Simulation summary

HISS predicts that Si substituting for C close to the interface between SiO2 and 4H-SiC(11-20) (4H-SiC region, 2.0 Å from interface no. 2, 4 Si in the site's first coordination shell) (remark: one site in one model; a metastable level in HSE06; includes a wider rearrangement of the stack; not converged with the cell's size; its depth differs with its charge; the same calculation in HSE06 missed its lab check) has a thermodynamic transition level ε(+2/+1) relative to the 4H-SiC valence band maximum of 1.67 eV.